Q: What does r2SCAN meta-GGA give for Ca3In2Si3O12 garnet?
A: The compression modulus is 143 GPa.